Relaxed structures from a DFT study of a Si vacancy near the interface of nitrided SiO2 on the polar faces of 4H-SiC

They can include metastable forms and reference structures, such as a clean host or a free molecule. Learned potentials proposed many of the starting structures, and made any amorphous part.

A periodic cell (C166H6N26O124Si243, charge -4), relaxed in HSE06:
565
Lattice="10.6704 11.089 0 -11.524 11.089 0 -0.4669 -0.38 26.8402" pbc="T T T"
C -3.53 11.789 0.557
C 7.563 11.788 0.561
C 3.288 7.288 0.703
C 0.205 7.942 0.691
C -9.49 13.15 0.731
C 1.607 13.15 0.733
C 2.863 18.382 0.709
C -0.221 19.033 0.695
C -0.966 2.937 0.822
C -4.762 6.516 0.77
C -1.391 14.028 0.821
C -5.189 17.606 0.764
C 1.216 5.058 0.885
N -2.722 8.785 0.909
N 8.375 8.786 0.91
N -5.69 9.565 0.892
N 5.407 9.565 0.893
N -0.55 10.969 0.919
N 10.546 10.969 0.92
N -6.515 12.465 0.946
N 4.582 12.466 0.949
C 0.79 16.148 0.885
N -1.849 5.822 1.029
N -8.645 10.249 0.963
N 2.453 10.249 0.964
N -4.427 14.698 0.991
N 6.67 14.697 0.994
N -7.328 15.373 0.996
N 3.77 15.374 0.996
N -2.275 16.913 1.026
Si -6.069 7.855 1.313
Si 5.025 7.854 1.31
Si -1.049 9.285 1.32
Si -3.991 10.006 1.282
Si 7.104 10.006 1.284
Si -1.79 12.221 1.333
Si 9.304 12.222 1.334
Si -1.477 20.376 1.322
Si 0.767 3.332 1.449
Si 2.946 5.517 1.45
Si -3.05 7.075 1.427
Si 1.993 8.548 1.351
Si -6.956 10.758 1.391
Si 4.14 10.758 1.393
Si -9.944 11.413 1.384
Si 1.154 11.412 1.386
Si -4.838 12.991 1.372
Si 6.257 12.991 1.377
Si -7.76 13.678 1.39
Si 3.336 13.678 1.392
Si 0.342 14.422 1.449
Si 2.521 16.606 1.45
Si -3.478 18.165 1.425
Si 1.567 19.639 1.355
Si -2.321 4.136 1.459
Si -0.16 6.249 1.488
Si -2.747 15.225 1.457
Si -5.68 15.867 1.46
Si 5.417 15.866 1.463
Si -0.587 17.338 1.488
C -6.103 7.775 3.216
C 4.993 7.774 3.215
C 1.993 8.496 3.24
C -0.97 9.238 3.222
C -3.967 10.031 3.199
C 7.13 10.031 3.201
C -1.839 12.223 3.227
C 9.258 12.223 3.229
C 1.566 19.587 3.243
C -1.397 20.328 3.224
C 0.747 3.334 3.308
C -2.264 4.088 3.316
C 2.883 5.565 3.309
C -0.119 6.288 3.332
C -3.118 7.057 3.293
C -6.954 10.734 3.268
C 4.143 10.734 3.268
C -9.944 11.469 3.265
C 1.153 11.468 3.264
C -4.811 12.946 3.255
C 6.286 12.945 3.259
C -7.809 13.68 3.275
C 3.288 13.681 3.276
C 0.321 14.424 3.307
C -2.692 15.178 3.314
C -5.667 15.919 3.317
C 5.431 15.918 3.319
C 2.458 16.655 3.309
C -0.546 17.379 3.332
C -3.546 18.146 3.291
Si 0.301 1.606 3.905
Si 2.455 3.83 3.932
Si -0.549 4.563 3.943
Si -3.539 5.329 3.942
Si 4.583 6.064 3.926
Si 1.591 6.788 3.929
Si -1.407 7.539 3.926
Si -4.397 8.299 3.881
Si 6.698 8.299 3.88
Si -7.387 9.007 3.885
Si 3.708 9.007 3.886
Si 0.723 9.739 3.894
Si -2.257 10.487 3.866
Si 8.838 10.488 3.866
Si -5.245 11.231 3.898
Si 5.849 11.23 3.902
Si -8.236 11.96 3.913
Si 2.861 11.959 3.915
Si -0.125 12.693 3.905
Si -3.115 13.442 3.908
Si 7.981 13.443 3.911
Si -6.095 14.18 3.917
Si 5.002 14.179 3.919
Si 2.029 14.919 3.932
Si -0.976 15.651 3.939
Si -3.967 16.419 3.941
Si 4.159 17.153 3.926
Si 1.165 17.877 3.926
Si -1.836 18.628 3.923
Si 0.296 20.829 3.892
C 0.301 1.609 5.787
C 2.448 3.835 5.804
C -0.547 4.571 5.811
C -3.539 5.326 5.81
C 4.581 6.065 5.801
C 1.588 6.793 5.806
C -1.408 7.539 5.799
C -4.401 8.285 5.777
C 6.696 8.285 5.776
C -7.385 9.005 5.782
C 3.71 9.006 5.781
C 0.728 9.737 5.778
C -2.259 10.481 5.758
C 8.836 10.482 5.762
C -5.248 11.23 5.787
C 5.848 11.229 5.792
C -8.233 11.964 5.796
C 2.864 11.964 5.795
C -0.125 12.697 5.783
C -3.111 13.442 5.79
C 7.986 13.441 5.794
C -6.09 14.185 5.796
C 5.008 14.185 5.796
C 2.023 14.926 5.802
C -0.976 15.662 5.806
C -3.967 16.417 5.811
C 4.156 17.155 5.801
C 1.162 17.882 5.805
C -1.837 18.629 5.799
C 0.301 20.827 5.78
Si 0.737 3.339 6.425
Si -2.263 4.087 6.424
Si 2.875 5.565 6.431
Si -0.127 6.308 6.431
Si -3.115 7.051 6.434
Si -6.098 7.786 6.434
Si 4.994 7.788 6.433
Si 2.007 8.516 6.447
Si -0.976 9.26 6.434
Si -3.965 10.002 6.42
Si 7.127 10 6.423
Si -6.953 10.731 6.427
Si 4.138 10.73 6.435
Si -9.942 11.461 6.412
Si 1.155 11.458 6.42
Si -1.831 12.198 6.41
Si 9.263 12.201 6.409
Si -4.815 12.95 6.431
Si 6.28 12.95 6.435
Si -7.795 13.692 6.426
Si 3.304 13.69 6.426
Si 0.309 14.425 6.419
Si -2.69 15.175 6.419
Si -5.673 15.916 6.438
Si 5.428 15.914 6.439
Si 2.453 16.653 6.428
Si -0.555 17.395 6.421
Si -3.547 18.142 6.433
Si 1.583 19.603 6.436
Si -1.407 20.349 6.424
C -1.407 1.107 8.277
C 0.738 3.34 8.293
C -2.268 4.093 8.284
C -5.246 4.825 8.315
C 2.879 5.562 8.291
C -0.131 6.313 8.291
C -3.113 7.044 8.307
C -6.1 7.781 8.313
C 4.997 7.782 8.306
C -9.089 8.514 8.322
C 2.008 8.513 8.324
C -0.976 9.263 8.306
C -3.97 10 8.295
C 7.126 9.997 8.305
C -6.955 10.729 8.312
C 4.137 10.729 8.315
C -9.939 11.456 8.281
C 1.159 11.457 8.28
C -1.832 12.195 8.271
C -4.816 12.955 8.307
C 6.279 12.954 8.312
C -7.789 13.695 8.293
C 3.312 13.697 8.285
C 0.308 14.434 8.279
C -2.697 15.183 8.278
C -5.676 15.914 8.314
C 2.457 16.656 8.292
C -0.56 17.404 8.284
C -3.542 18.137 8.314
C -1.404 20.353 8.307
Si -1.003 2.843 8.876
Si 1.166 5.107 8.908
Si 8.41 8.776 8.948
Si -11.64 10.988 8.943
Si -3.53 11.719 8.947
Si 7.557 11.721 8.945
Si -6.523 12.458 8.948
Si -9.488 13.172 8.895
Si 1.61 13.173 8.896
Si -1.429 13.927 8.872
Si -4.391 14.685 8.947
Si 0.741 16.189 8.89
Si -2.255 16.896 8.941
Si -3.964 3.596 8.951
Si -1.824 5.813 8.953
Si -4.815 6.551 8.961
Si 6.268 6.553 8.959
Si -7.803 7.281 8.966
Si 3.291 7.28 8.975
Si 0.294 8.029 8.988
Si -2.683 8.774 8.954
Si -5.668 9.498 8.959
Si 5.413 9.497 8.964
Si -8.664 10.239 8.963
Si 2.423 10.235 8.994
Si -0.538 10.983 8.967
Si 4.565 12.454 8.957
Si -7.382 15.423 8.964
Si 3.721 15.416 8.961
Si -0.133 19.114 8.959
C -1.01 2.839 10.715
C -9.477 13.158 10.746
C 1.62 13.174 10.722
C -1.438 13.93 10.705
C 0.745 16.217 10.734
C -3.955 3.6 10.834
C 1.169 5.113 10.755
C -1.822 5.805 10.839
C -4.814 6.549 10.845
C 3.29 7.263 10.839
C -2.689 8.78 10.806
C -5.68 9.489 10.847
C 5.411 9.486 10.85
C -11.633 10.997 10.838
C -0.533 10.998 10.836
C -3.533 11.726 10.827
C 7.561 11.726 10.83
C -6.529 12.456 10.83
C 4.563 12.456 10.837
C -4.383 14.691 10.829
C -2.248 16.895 10.831
C -5.246 17.639 10.843
C -3.109 19.873 10.832
C -7.811 7.278 10.861
C 0.277 8.02 10.862
C -8.673 10.234 10.863
C 2.417 10.228 10.874
C -7.376 15.418 10.86
C 3.727 15.424 10.855
C -0.146 19.115 10.857
Si 0.314 14.429 11.134
Si 0.736 3.348 11.15
Si -1.391 1.152 11.44
Si -1.798 12.225 11.45
Si -4.815 12.961 11.444
Si 6.263 12.965 11.448
Si -2.649 15.151 11.442
Si -3.534 18.139 11.44
Si -2.227 4.077 11.451
Si -5.227 4.83 11.491
Si 2.846 5.56 11.521
Si -0.114 6.301 11.522
Si -3.09 7.07 11.464
Si -6.099 7.756 11.501
Si 4.967 7.754 11.521
Si -9.108 8.499 11.486
Si -3.957 9.997 11.473
Si 7.107 10.002 11.459
Si -6.95 10.728 11.465
Si 4.112 10.721 11.489
Si -9.933 11.49 11.506
Si -7.815 13.692 11.465
Si 3.264 13.689 11.479
Si -5.659 15.916 11.485
Si 2.423 16.633 11.49
Si -0.543 17.367 11.491
Si -1.408 20.375 11.476
Si 1.973 8.494 11.573
Si -0.97 9.291 11.555
Si 1.16 11.485 11.589
C 0.289 14.489 12.846
C 0.736 3.327 12.868
C -1.371 1.174 13.331
C -3.086 7.056 13.321
C 2.069 8.338 13.331
C -1.102 9.293 13.327
C -4.002 10.034 13.348
C 7.108 10.014 13.336
C -6.969 10.714 13.349
C -1.793 12.28 13.326
C -4.842 12.98 13.306
C 6.26 12.974 13.31
C -3.513 18.153 13.298
C -2.187 4.051 13.359
C -5.177 4.841 13.396
C -0.123 6.251 13.446
C -6.121 7.726 13.416
C 4.991 7.728 13.434
C -9.129 8.491 13.37
C 4.121 10.709 13.358
C 1.202 11.698 13.388
C -7.832 13.686 13.363
C 3.297 13.734 13.374
C -2.622 15.15 13.352
C -5.618 15.924 13.393
C 2.404 16.604 13.418
C -0.556 17.366 13.437
C -1.414 20.411 13.38
C 2.828 5.466 13.456
C -9.936 11.508 13.484
Si -0.025 12.932 13.837
Si 0.356 1.849 13.888
Si -2.693 2.366 13.92
Si 2.22 3.733 13.882
Si -0.359 4.409 13.898
Si -3.419 5.353 13.928
Si -7.403 8.983 13.918
Si -2.219 10.527 13.936
Si 8.793 10.561 13.933
Si -5.264 11.249 13.935
Si 5.797 11.243 13.931
Si -3.101 13.441 13.912
Si 1.786 14.819 13.86
Si -0.796 15.485 13.889
Si -3.86 16.423 13.911
Si -1.843 18.679 13.944
Si -6.536 5.962 14.046
Si -1.368 7.668 13.984
Si -4.367 8.28 13.965
Si 6.694 8.264 13.965
Si 3.6 8.966 13.955
Si -8.19 11.976 13.996
Si 2.844 11.973 13.983
Si -6.101 14.218 13.976
Si 4.997 14.23 13.979
Si 4.541 5.98 14.053
Si 1.573 6.787 14.088
Si -10.381 9.751 14.054
Si 1.144 17.821 14.066
C 0.747 3.281 15.174
C 0.318 14.418 15.154
H -4.39 8.272 15.447
H 6.756 8.271 15.445
O -3.139 5.45 15.541
O -7.614 8.944 15.544
O -3.566 16.553 15.53
O -2.702 2.183 15.561
O 3.484 8.931 15.584
O -2.551 10.749 15.572
O 8.555 10.736 15.572
O -7.89 12.057 15.624
O 3.209 12.091 15.612
O -3.155 13.296 15.555
O 4.581 5.686 15.701
N -1.524 7.763 15.717
N -5.228 11.508 15.683
N 5.874 11.498 15.676
N -6.163 14.194 15.743
N 4.968 14.194 15.748
O 4.111 16.754 15.692
N -2.007 18.868 15.665
N 0.306 20.527 15.808
N 1.594 6.807 15.876
N 1.2 17.895 15.856
Si -3.59 11.842 16.162
Si 7.485 11.839 16.167
H 0.318 14.381 16.243
H 0.731 3.25 16.261
Si -8.972 8.446 16.266
Si -6.467 12.556 16.272
Si 4.62 12.551 16.256
Si -2.054 6.3 16.412
Si 2.096 8.497 16.354
N 0.802 9.516 16.386
Si -2.535 17.415 16.417
O -0.723 5.347 16.64
Si -6.509 15.587 16.718
Si 4.573 15.566 16.719
O -1.169 16.543 16.715
Si -1.041 19.866 16.686
Si -0.545 8.724 16.855
Si 0.607 6.198 17.158
Si 0.183 17.355 17.163
O -5.024 5.164 17.737
O -5.384 16.233 17.715
O -3.297 17.858 17.746
O -0.391 18.781 17.723
O -2.844 6.66 17.76
O 2.757 8.19 17.846
O -8.524 8.458 17.801
O 7.494 11.928 17.756
O -3.606 11.971 17.752
O -7.591 15.025 17.84
O 3.471 14.985 17.819
O -1.742 20.779 17.831
O -0.111 7.469 17.883
O -6.628 12.603 17.896
O 4.506 12.594 17.887
O -1.495 9.495 17.983
Si -4.205 6.318 18.505
Si -4.64 17.416 18.509
O 1.16 5.538 18.596
O 0.732 16.758 18.602
O 5.967 7.641 18.712
O -5.09 7.675 18.677
Si 3.546 13.624 18.706
Si -7.525 13.677 18.734
O 0.288 0.651 18.831
O -0.146 11.617 18.795
O 2.082 12.981 18.891
O -9.008 13.077 18.958
Si -1.12 10.393 19.238
Si 7.184 11.438 19.245
Si -3.876 11.495 19.249
Si -1.512 21.564 19.212
Si 2.507 8.744 19.307
Si -8.612 8.863 19.338
O -5.026 10.34 19.315
O 2.109 10.316 19.34
O 6.036 10.295 19.319
O -9.015 10.426 19.41
Si 1.312 11.706 19.479
Si -9.796 11.835 19.566
Si -5.526 8.838 19.705
Si 5.527 8.8 19.749
O 8.575 10.841 19.78
O -2.496 10.951 19.839
O -3.694 5.794 19.949
Si 0.658 6.345 19.945
O -7.122 8.779 19.944
O -4.066 16.879 19.921
Si 0.265 17.478 20.01
O -0.975 6.151 20.135
O 1.441 7.782 20.084
O 3.957 8.734 20.056
O -4.147 12.841 20.116
O 6.947 12.769 20.13
O -1.371 17.302 20.135
O 1.027 18.932 20.085
O 4.128 13.834 20.205
O -6.918 13.868 20.218
O -0.42 9.77 20.614
O -0.808 20.919 20.57
Si -2.315 5.476 20.731
Si -2.711 16.597 20.745
O -2.214 3.842 20.831
O -2.593 14.97 20.875
O 6.249 8.433 21.149
O -4.878 8.46 21.133
O 1.033 11.889 21.095
O -10.109 11.976 21.167
Si -3.224 2.673 21.311
Si -3.621 13.79 21.32
O 1.156 5.647 21.364
O 0.768 16.768 21.391
Si -6.398 13.694 21.727
Si 4.656 13.67 21.71
Si -10.891 10.704 21.824
Si 0.216 10.675 21.808
O 6.074 14.441 21.862
O -4.987 14.475 21.888
O -2.542 6.047 22.227
O -3.436 10.371 22.183
O 7.631 10.391 22.17
O 4.979 12.143 22.17
O -6.074 12.161 22.166
O -2.958 17.208 22.217
O -2.499 1.821 22.494
Si -4.467 9.185 22.492
Si 6.621 9.188 22.502
O -2.918 12.91 22.488
O 3.541 14.195 22.746
O -0.569 0.086 22.773
O -9.841 9.942 22.802
O 1.244 9.924 22.821
O -0.964 11.213 22.764
O -7.531 14.19 22.755
Si 1.275 5.769 22.952
Si -2.529 11.42 22.991
Si 8.539 11.419 23.001
Si 0.861 16.869 22.991
O -5.742 9.813 23.257
O 5.341 9.806 23.261
O 2.322 6.9 23.449
O -3.773 8.106 23.426
O 1.836 4.362 23.502
Si -3.368 6.56 23.485
O 7.341 8.144 23.459
Si -6.216 11.322 23.538
Si 4.858 11.311 23.547
O 1.402 15.457 23.527
Si -3.792 17.682 23.492
O 1.905 18.005 23.462
O -4.701 5.664 23.698
O -0.094 6.096 23.748
O -5.125 16.785 23.687
O -0.522 17.201 23.751
O -7.776 11.296 23.88
O 3.307 11.276 23.916
Si 3.179 3.663 24.017
Si 2.749 14.743 24.024
Si 2.023 10.348 24.172
Si -9.053 10.368 24.156
O -2.878 11.116 24.567
O 8.199 11.105 24.572
O -6.517 7.305 24.674
O 4.566 7.311 24.666
O 4.19 4.681 24.764
Si -5.814 5.851 24.838
Si 5.281 5.865 24.83
O -2.457 6.518 24.802
Si -8.108 7.523 24.796
Si 2.968 7.505 24.786
O -5.364 11.948 24.786
O 5.723 11.947 24.784
O 3.755 15.764 24.773
O -2.882 17.608 24.806
O 2.531 9.033 24.937
O -8.536 9.056 24.918
Si -0.969 6.04 25.102
O -9.995 11.235 25.133
O -8.885 13.639 25.064
O 2.211 13.627 25.064
Si -1.395 17.133 25.111
O -0.049 2.16 25.235
O 1.088 11.223 25.15
O -0.473 13.254 25.236
O -2.818 2.358 25.369
O -3.242 13.455 25.368
O -1.118 4.463 25.489
Si -3.903 11.95 25.519
Si 7.18 11.948 25.524
O -1.537 15.556 25.487
Si 1.432 1.662 25.696
Si 1.003 12.742 25.7
Si -1.36 2.907 25.848
Si -1.783 13.998 25.849
O 2.548 6.699 26.139
O -0.301 7.135 26.137
O 2.119 17.813 26.142
O -0.726 18.229 26.14
O -5.009 5.869 26.228
O -5.434 16.97 26.22
H 0.79 4.684 26.636
H 0.364 15.773 26.636
